Calculated properties

Formula, Space group, Case, Functional, Remark, Result
cubic GaP, -, "Ta_Ga center, lowest-energy configuration for each charge state", DFT (r2SCAN), not checked against measurements, isotropic principal value of the elastic dipole (positive if it expands the crystal) (charge 0) 3.9 eV
polar o-HfO2 co-doped on the cation sublattice with Ba (6.25%) and Ta (12.5%), -, "σ = 0, one Hf26Ta4Ba2O64 SQS supercell, coherent polarization reversal with polar/spacer layer exchange", DFT (PBEsol), the same calculation in r2SCAN+rVV10 missed its lab check; real films switch at far lower fields, intrinsic coercive field from the path's steepest slope (forward) 10.3 MV/cm; intrinsic coercive field from the path's steepest slope (backward) 8.4 MV/cm
IrF6 adsorbed on Al/Ir-terminated IrAl(110) precovered with 15.6 Ir per nm², -, 1.02 nm² cell, optB88-vdW//rev-vdW-DF2, the same calculation in rev-vdW-DF2 missed its lab check on clean surfaces, adsorption energy (negative if bound) -2.73 eV
Mo thermal ALD on Mo(321) with Mo(C6H6)2 as the precursor and HCOOH as the co-reactant, -, "doses: 10 Pa for 2 s then 100 Pa for 10 s, with 5 s purges", a mean-field microkinetic model on optB88-vdW//rev-vdW-DF2 (worse than guessing on published processes), "this model missed its lab check; every site acts as a step edge in the model; the precursor already loosens a ligand as it lands; the model has no sink for the precursor's carbon, so any that stays limits growth; saturation is unsure, as dense layers rebuild the surface; self-limited growth", net Mo growth per cycle (400 °C) 4.6 atoms/nm²
CH2CHCHCCH2 adsorbed on Al/Cu-terminated η2-CuAl(001) (axes b < c < a), -, -, rev-vdW-DF2, this method missed its lab check, adsorption energy (negative if bound) -2.55 eV; formation energy (against CH4(g) and H2(g)) 4.64 eV
clean GaAs(110) surface, -, "etch step *GaCl + HCl(g) → *GaCl-Cl + H (on 1 As), where Cl is shared with Ga (HCl splitting its H-Cl bond; once the site has reacted with 1 HCl), 1.35 nm² supercell", r²SCAN+rVV10, "its k-points omit Γ, so the gap may be too wide", "highest occupied level of the slab (before the step, relative to vacuum) -5.76 eV; lowest unoccupied level of the slab (before the step, relative to vacuum) -4.06 eV"
ZrC, Fm-3m, "Sb diffusion via vacancies, substitutional on the Zr site, paired with V_Zr", DFT (r2SCAN), not checked against measurements, solute-vacancy binding energy (positive if they attract) 2.44 eV
H-terminated 4H-SiC(0001) (one H per top Si) with 9.2 H per nm² replaced by Cl, -, "removal of one surface atom as SiCl(g), surface unit cell of 0.98 nm²", RPBE//r²SCAN+rVV10, "not checked against measurements; a rebuilt layer, which a real surface needn't reach; an upper bound; on the hexagonally stacked one of this polytype's two terraces", "removal energy (at the easiest site found, with any ligands taken from the surface) 6.74 eV"
W, Im-3m, "random substitution of tungsten by fluorine, N_defects/N_sites = 12.0/100", DFT (PBEsol), the lattice partly rebuilt itself on relaxing, typical distance from F to the nearest F 2.28 Å; typical distance from F to the nearest W 2.13 Å; typical distance from W to the nearest W 2.65 Å
Pd monomer on Cu(100), -, -, RPBE, the same calculation in r2SCAN+rVV10 missed its lab check on metal adatoms, adsorption energy from the free atom (negative if bound) -2.867 eV
non-polar Pbcn phase of Hf0.5Zr0.5O2 with 6.25% of the cations replaced by Ba and 12.5% by Nb, -, "zero pressure, one Hf13Zr13Nb4Ba2O64 SQS", r²SCAN+rVV10, -, volume per cation site 36.76 Å³
amorphous Ga-Zn mixed oxide with a molar Ga-to-Zn ratio of 1:5, -, "O atom (bonded to 2 Ga and 1 Zn; 3.98 Å from the defect) at interstitial H (charge -1; as H on metal; nearest metals Zn at 1.7 Å, Zn at 1.8 Å, Zn at 2.9 Å, Zn at 3.0 Å and Ga at 3.1 Å)", DFT (r2SCAN), "not checked against measurements; a learned potential made the glass; usually not the lowest form at this charge; without the cell's charged background, about 0.2 eV higher per unit of positive charge; with the core hole its sign may differ", initial-state O 1s binding-energy shift (relative to its element's mean in the defect-free film) 0.34 eV; initial-state O 1s binding-energy shift (relative to the same atom without the defect) -0.05 eV
surface reaction ScBr2* + H* → ScBr* + HBr* on ScSi(010) (setting c < a < b) with a mixed Sc/Si surface termination, -, -, harmonic transition-state theory on r²SCAN+rVV10//rev-vdW-DF2, "the same calculation in rev-vdW-DF2 missed its lab check on barriers; no saddle, and the path may rise further", "log10 of the forward rate constant in s⁻¹ (200 °C, per site at unit coverages) -24.4; log10 of the forward rate constant in s⁻¹ (300 °C, per site at unit coverages) -17.7; log10 of the forward rate constant in s⁻¹ (400 °C, per site at unit coverages) -12.9"
Cu on Ga's site with added H near the interface of amorphous Al2O3 on amorphous InGaZnO4, -, 1.9 Å into the amorphous InGaZnO4 from interface 1, HISS, one site in one model; a metastable level in HSE06; includes a wider rearrangement of the stack; its depth differs with its charge; not checked against measurements, transition level above valence band of amorphous InGaZnO4 (+2/+1) 1.71 eV
Si monomer on Ag(110), -, -, transition-state theory on PBEsol with r²SCAN+rVV10's prefactor, the same calculation in r2SCAN+rVV10 missed its lab check on barriers, rate per path of hopping in the easiest direction (25 °C) 1.7e+07 s⁻¹; rate per path of hopping in the easiest direction (100 °C) 2e+08 s⁻¹; rate per path of hopping in the easiest direction (250 °C) 3.3e+09 s⁻¹; rate per path of hopping in the easiest direction (400 °C) 1.6e+10 s⁻¹
an O vacancy near the interface of Al2O3/SiO2 on Si(001), -, "0.9 Å into the amorphous SiO2 from interface 4, the lower (001) face of Si against SiO2, at a site bonded to 2 Si", HISS, one site in one model; one charge is only metastable; includes a wider rearrangement of the stack; the same calculation in HSE06 missed its lab check, transition level above valence band of Si (+2/0) -0.58 eV